Compound	Theory	Result
C migration along the NH–Si⁴⁺–O path (NH replacing O) at the Si(001)/SiO2 interface (model A, around site 28, Si–O–Si angles of 148° and 148°)	HSE06	hop reaction energy (E_FS − E_IS) 0.940 eV; E_mig 2.77 eV
P hopping along O-Si⁴⁺-O in amorphous SiO2, model D (around 128: Si-O-Si 150° and 133°)	r²SCAN (CP2K, relaxed, arrangements: 3)	hop reaction energy (E_FS − E_IS) -1.80 eV
Sn for Si in plane 3 (site 1, with 1 Ge and 3 Si as neighbours) at a contact of amorphous Ti0.50(Si,Ge)0.50 on Si0.5Ge0.5, sample 13	r²SCAN (our DFT code, on VASP's structure, force limit: 0.01, spin orbit: False)	segregation energy relative to the bulk 0.05 eV; ΔSBH for electrons 0.059 eV
O/Cu(111) at +9% strain	r²SCAN (VASP, four layers)	E_ads(O) at 1/4 ML -2.21 eV; adsorption energy of oxygen on increasing the coverage from 1/4 to 1/2 ML -1.13 eV
Sb for Si in plane 1 (site 1, with 3 Ge and 1 Si as neighbours) at a contact of amorphous Ti0.50(Si,Ge)0.50 on Si0.5Ge0.5, sample 15	r²SCAN (our DFT code, unrelaxed)	segregation energy relative to the bulk -1.20 eV; ΔSBH for electrons -0.520 eV
Ge hopping along O-Si⁴⁺-O at a Si(001)/SiO2 interface, model A (around 16: Si-O-Si 140° and 162°)	HSE06 (VASP, on relaxed structures, arrangements: 3)	hop reaction energy (E_FS − E_IS) 1.11 eV
Sb hopping along Si¹⁺-Si¹⁺-O at a Si(110)/SiO2 interface, model A (entry 29: Si-Si 2.38 Å, Si-O-Si 143°) at -1.2% strain	HSE06	hop reaction energy (E_FS − E_IS) -0.160 eV
oxygen on a monolayer of Re on Pd(111) at -4.9% strain	PET-MAD (a learned potential)	E_ads(O) at 1/4 ML -4.14 eV; adsorption energy of oxygen on increasing the coverage from 1/4 to 1/2 ML -3.96 eV; differential O adsorption energy from 1/2 to 1 ML -3.65 eV; perpendicular stretch frequency ν_⊥ of O adatoms at 1/4 ML 575 cm-1
O/Pd(111) at +1.5% strain	RPA (VASP, free layers: 2, layers: 4)	E_ads(O) at 1/4 ML -1.36 eV; adsorption energy of oxygen on increasing the coverage from 1/4 to 1/2 ML -0.77 eV
Mo Σ17(530) GB with interstitial C at site 1	r²SCAN (CP2K, on a learned potential's structure, transmission mesh ang: 130)	specific grain boundary resistance 0.753 fΩ m²
silicon contacted by amorphous Ti0.33Si0.67 (sample 4) with Ga in place of Si at site 2 of plane 2 (4 neighboring Si atoms)	r²SCAN (VASP, unrelaxed, cells: 4)	segregation energy relative to the bulk -0.54 eV; ΔSBH for electrons 0.574 eV
Ga for Si in the film (site 1, with 2 Ge and 2 Si as neighbours) at a contact of amorphous Ti0.50(Si,Ge)0.50 on Si0.5Ge0.5, sample 11	a tunnelling model on r²SCAN (our DFT code, on VASP's structure, k points: 4)	log base 10 of the area-specific contact resistance in Ω cm² -9.25
second configuration of the Cu Σ27(115) GB with interstitial S at site 1	r²SCAN (VASP, on a learned potential's structure, cutoff ev: 450, mesh ang: 32)	ΔE_seg per defect -0.22 eV
O-doped Ru (20-21) GB (interstitial site 3)	r²SCAN	ΔE_seg per defect -1.32 eV; grain boundary energy 0.129 J m-2; grain-boundary free volume 0.390 Å; specific grain boundary resistance 0.611 fΩ m²
(110) twist grain boundary (Σ = 3) of W with a solute O atom in place of the tight-site W atom	r²SCAN (our DFT code, on a learned potential's structure, cutoff ev: 500, lead ang: 28, mesh ang: 40, transmission mesh ang: 130)	specific grain boundary resistance 1.773 fΩ m²
a Σ17(410) grain boundary in Mo	r²SCAN (VASP, on a learned potential's structure, cutoff ev: 450, mesh ang: 45, semicore: True)	grain boundary energy 2.172 J m-2
a Σ11(113) grain boundary in Mo with C in hole 1 and S in hole 3 and its roomy atom taken out	LDA (Quantum ESPRESSO, on a learned potential's structure)	ΔE_seg per defect -0.93 eV
O2/Nb(110) with 3/8 ML coadsorbed oxygen (beside the pair)	the mean of r²SCAN and BEEF-vdW	E_act (O2 diss.) 0.00 eV; reaction energy for dissociative O2 adsorption -9.09 eV; work function Φ before O2 reaches the surface 4.69 eV
boron diffusion via the Si⁰–Si²⁺–O pathway at the SiO2/Si(110) interface (model E, entry 52, d(Si–Si) = 2.36 Å, ∠Si–O–Si = 146°, charge q = +1)	HSE06	hop reaction energy (E_FS − E_IS) -1.34 eV
chemisorbed O on 1 ML Cu/Ru(0001) strained by +3%	RPA (GPAW)	differential O adsorption energy from 1/2 to 1 ML 0.38 eV
substitutional Se on Ge site 3, coordinated by 1 Ti, 2 Ge and 1 Si, in atomic layer 1 of the Si0.5Ge0.5/amorphous Ti0.33(Si,Ge)0.67 interface (sample 2)	HSE06 with spin–orbit coupling	segregation energy relative to the bulk -1.63 eV; ΔSBH for electrons -0.682 eV
As_Si defect at film site 12 of Si/a-Ti0.33Si0.67 interface sample 1 (coordination environment: 4 Ti, 4 Si)	HSE06 with spin–orbit coupling	segregation energy relative to the bulk -0.54 eV; ΔSBH for electrons 0.01 eV
Σ19(331) grain boundary in Rh with S at interstitial site 1 (2× supercell)	r²SCAN (VASP, on a learned potential's structure, cutoff ev: 450, mesh ang: 32, semicore: True)	ΔE_seg per defect -2.13 eV
Si hopping along Si⁰-Ge(for Si³⁺)-O at a Si(001)/SiO2 interface, model A (entry 1: Si-Si 2.39 Å, Si-O-Si 118°)	HSE06 (CP2K, on a learned potential's structure, mesh: 2, spin orbit: False)	E_mig 0.88 eV
a (10-14) grain boundary in Ru with N in hole 1 and N in hole 3	LDA (CP2K, on a learned potential's structure)	specific grain boundary resistance 0.733 fΩ m²
pathway for GeHF insertion into the H3Si-NH2 bond	MP2 (Psi4, basis: jun-cc-pV(Q+d)Z)	reaction energy ΔE -86.45 kJ mol⁻¹
O2 on Rh(111) at an oxygen coverage of 1/4 ML	the mean of r²SCAN and BEEF-vdW	E_act (O2 diss.) 0.00 eV; reaction energy for dissociative O2 adsorption -2.80 eV; work function Φ before O2 reaches the surface 5.85 eV
pathway for InCl insertion into the H3Si-PH2 bond	CCSD(T) (PySCF, basis: cc-pV(T+d)Z)	reaction energy ΔE 12.68 kJ mol⁻¹
chemisorbed O on 1 ML Ir/Pd(111) strained by +0.5%	HSE06 (our DFT code, free layers: 2, k points: 12, layers: 4, spin orbit: False)	E_ads(O) at 1/4 ML -2.61 eV; Φ(1/4 ML) − Φ(clean) 0.26 eV
O2 on Co(0001) with 3/8 ML of preadsorbed O away from the pair	BEEF-vdW (VASP, free layers: 2, k points: 12, layers: 4)	E_act (O2 diss.) 0.00 eV; reaction energy for dissociative O2 adsorption -2.29 eV; work function Φ before O2 reaches the surface 6.32 eV
Ru (31-40) GB (model 2) interstitially co-doped with S (site 1) and O (site 3)	r²SCAN (CP2K, on a learned potential's structure, mesh ang: 28, transmission mesh ang: 130)	specific grain boundary resistance 0.985 fΩ m²
silicon contacted by amorphous Mo0.33Si0.67 (sample 2) with Sb in place of Si at site 1 of plane 4 (4 neighboring Si atoms)	r²SCAN	V_doped − V_undoped 8.89 Å^3; residual ΔE after dopant removal 0.022 eV; residual volume change after dopant removal (absolute value) 0.90 Å^3